Computed values

PBEsol (partly with r2SCAN force constants) + T-matrix and Boltzmann transport gives the point defect Ta_Si in 4H-SiC (4H phase, silicon k position, q = +1, 1×10²⁶ defects/m³, orientation-averaged, no scattering by free electrons or holes) (remark: the same calculation in r2SCAN missed its lab check on dopants that give free carriers; the defect's scattering is probably a little low; from a small supercell, whose images affect the defect strongly) a thermal conductivity (lattice part, 200 K) of 169 W/(m K), a thermal conductivity (lattice part, 400 K) of 101 W/(m K) and a thermal conductivity (lattice part, 600 K) of 74.1 W/(m K).